Simulation summary

When the gas-phase reaction [GaCl2(NEt2)]2 → 2 GaCl2(NEt2) is calculated with CCSD(T)//PBE0-D3(BJ) (remark: not checked against measurements), the ΔH_298K of dissociation is 249.4 kJ mol⁻¹.
We ran PBE0-D3(BJ) on the gas-phase reaction [WEt5]2 → 2 WEt5 (remark: not checked against measurements; a ground state's spin is unsure; the dimer is a loose pair) and found that its ΔH_298K of dissociation is 25.7 kJ mol⁻¹ and its entropy of reaction at 298 K and 1 bar is 249 J/(mol K).
We ran CCSD(T)//PBE0-D3(BJ) on the gas-phase reaction [Cd(OMe)2]2 → 2 Cd(OMe)2 (remark: not checked against measurements) and found that its ΔH_298K of dissociation is 154.5 kJ mol⁻¹.
We ran ωB97M(2)//PBE0-D3(BJ) on the gas-phase reaction [Li(OH)]2 → 2 Li(OH) (remark: not checked against measurements) and found that its ΔH_298K of dissociation is 255.4 kJ mol⁻¹.
We ran ωB97M-V//PBE0-D3(BJ) on the gas-phase reaction [Zr(SiH3)4]2 → 2 Zr(SiH3)4 (remark: not checked against measurements; unsure, as CCSD(T) disagrees; a species has a lower, rearranged form) and found that its ΔH_298K of dissociation is 429.1 kJ mol⁻¹, its reaction Gibbs energy, Δ_rG, at T = 298 K and p = 1 bar is 324 kJ mol⁻¹, its reaction Gibbs energy, Δ_rG, at T = 500 K and p = 1 bar is 262 kJ mol⁻¹ and its reaction Gibbs energy, Δ_rG, at T = 700 K and p = 1 bar is 203 kJ mol⁻¹.
We ran PBE0-D3(BJ) on the gas-phase reaction [Lu(NMe2)3]2 → 2 Lu(NMe2)3 (remark: not checked against measurements) and found that its ΔH_298K of dissociation is 271.6 kJ mol⁻¹ and its entropy of reaction at 298 K and 1 bar is 198 J/(mol K).
We ran r²SCAN-D4//PBE0-D3(BJ) on the gas-phase reaction [V(OEt)4]2 → 2 V(OEt)4 (remark: not checked against measurements; a ground state's spin is unsure) and found that its ΔH_298K of dissociation is 114.4 kJ mol⁻¹.
We ran ωB97M(2)//PBE0-D3(BJ) on the gas-phase reaction [Zn(iBu)2]2 → 2 Zn(iBu)2 (remark: not checked against measurements; the dimer is a loose pair) and found that its ΔH_298K of dissociation is 21.2 kJ mol⁻¹.
When the gas-phase reaction [NbCl5]2 → 2 NbCl5 is calculated with PBE0-D3(BJ) (remark: not checked against measurements), the ΔH_298K of dissociation is 50.8 kJ mol⁻¹ and the entropy of reaction at 298 K and 1 bar is 183 J/(mol K).
When the gas-phase reaction [Y(NHMe)3]2 → 2 Y(NHMe)3 is calculated with ωB97M(2)//PBE0-D3(BJ) (remark: not checked against measurements), the ΔH_298K of dissociation is 252.1 kJ mol⁻¹.
When the gas-phase reaction [Lu(OiPr)3]2 → 2 Lu(OiPr)3 is calculated with PBE0-D3(BJ) (remark: not checked against measurements), the ΔH_298K of dissociation is 308.7 kJ mol⁻¹ and the entropy of reaction at 298 K and 1 bar is 281 J/(mol K).
We ran PBE0-D3(BJ) on the gas-phase reaction [Nb(OEt)5]2 → 2 Nb(OEt)5 (remark: not checked against measurements) and found that its ΔH_298K of dissociation is 134.8 kJ mol⁻¹ and its entropy of reaction at 298 K and 1 bar is 254 J/(mol K).
We ran ωB97M-V//PBE0-D3(BJ) on the gas-phase reaction [ZnMe(NEt2)]2 → 2 ZnMe(NEt2) (remark: not checked against measurements) and found that its ΔH_298K of dissociation is 117.9 kJ mol⁻¹, its reaction Gibbs energy, Δ_rG, at T = 298 K and p = 1 bar is 61 kJ mol⁻¹, its reaction Gibbs energy, Δ_rG, at T = 500 K and p = 1 bar is 20 kJ mol⁻¹ and its reaction Gibbs energy, Δ_rG, at T = 700 K and p = 1 bar is -20 kJ mol⁻¹.
We ran ωB97M-V//PBE0-D3(BJ) on the gas-phase reaction [W(OEt)5]2 → 2 W(OEt)5 (remark: not checked against measurements; a ground state's spin is unsure) and found that its ΔH_298K of dissociation is 168.9 kJ mol⁻¹, its reaction Gibbs energy, Δ_rG, at T = 298 K and p = 1 bar is 94 kJ mol⁻¹, its reaction Gibbs energy, Δ_rG, at T = 500 K and p = 1 bar is 45 kJ mol⁻¹ and its reaction Gibbs energy, Δ_rG, at T = 700 K and p = 1 bar is -3 kJ mol⁻¹.
We ran PBE0-D3(BJ) on the gas-phase reaction [MgBr2]2 → 2 MgBr2 (remark: not checked against measurements) and found that its ΔH_298K of dissociation is 161.5 kJ mol⁻¹ and its entropy of reaction at 298 K and 1 bar is 142 J/(mol K).
We ran PBE0-D3(BJ) on the gas-phase reaction [Ta(OEt)5]2 → 2 Ta(OEt)5 (remark: not checked against measurements) and found that its ΔH_298K of dissociation is 152.0 kJ mol⁻¹ and its entropy of reaction at 298 K and 1 bar is 249 J/(mol K).